First-principles data

W₃Se₂S₃Te [Cm] by vdW-DF (remark: doubtful: it includes the strain energy of another functional's geometry) -> formation energy -0.54 eV per atom
Bi₃GaS₃Te₂Se [Pm] by r2SCAN+rVV10 -> density 6.514 g/cm³, mean distance to the nearest neighbour 2.648 Å, lattice constant a 7.015 Å, lattice constant b 4.079 Å, lattice constant c 10.45 Å, β of the conventional cell 106.0 °
Na₃VBr₆ [C2], (100) face, 10.1 Å film by r2SCAN+D3(BJ) (remark: doubtful: the cells may differ in a second way, such as a distortion that only some of them made, so their differences needn't come from the stated change) -> ionization energy 6.04 eV
MgLi₂SiSTe₃ [Cm] by PET-OMAD-S+D3(BJ) (machine-learned potential) -> formation energy -0.72 eV per atom